Computed values

[GGA-PBEsol] orthorhombic ordered In0.25Ga0.75P0.75As0.25 [Amm2], uniaxial [001] strain of +1%: theoretical band gap = 0.80 eV